ordered Si$_{0.5}$Ge$_{0.125}$Sn$_{0.375}$ (Amm2), Va$_{\mathrm{Si}}^{0}$ center (site 1 of 3), vs. pure elements, 32 atoms/cell by HSE06 (remark: doubtful: it includes the strain energy of another functional's geometry) => energy of formation 1.73 eV
Cu$_2$Pt$_3$ (P$\bar{3}$m1), (10$\bar{1}$0) facet, 7.0 Å slab by r²SCAN => density of states within about 0.2 eV of the Fermi energy 0.924 states/eV per atom
ordered Mg$_{0.125}$Cd$_{0.5}$Zn$_{0.375}$S (P3m1), As$_{\mathrm{S}}$ center (site 5 of 8), 1 out of 24 by HSE06 (remark: doubtful: a missing or small moment may come from starting with too little spin, or none) => total spin magnetic moment of the cell 0.000 Bohr magnetons, maximum atom-resolved spin moment 0.000 Bohr magnetons
AlIn$_5$As$_5$Sb (P3m1), In$_{\mathrm{i}}^{0}$ center, vs. pure elements, 36 atoms/cell by PBEsol => energy of formation 1.89 eV
MnYbSb$_2$ (P4/nmm), Mn$_{\mathrm{Sb}}^{0}$ center (4-fold site), cell size N$_{atoms}$ = 32 by MS1 (remark: doubtful; 4f moments left out) => total spin magnetic moment of the cell 2.651 Bohr magnetons, maximum atom-resolved spin moment 3.848 Bohr magnetons
W$_4$Ti$_3$ (Fmm2) by AM05 => calculated band gap 0.00 eV
Hf5Te4 (I4/m), (110) surface, 15.0 Å film by HSE03 => calculated band gap 0.00 eV
Zr3Al2O (P4132), (001) surface, 3.7 Å film by r²SCAN => calculated band gap 0.00 eV